Simulation summary

gaseous Sb(SiMe3)2⁺, singlet, cation of: bis(trimethylsilyl)antimony by ωB97X-D3(BJ) (remark: a ground state's spin is unsure) => distance from the Sb centre to the nearest ligand Si atom 2.458 Å, longest center-to-ligand Sb–Si distance 2.592 Å, Si–Sb–Si interatomic angle 99 °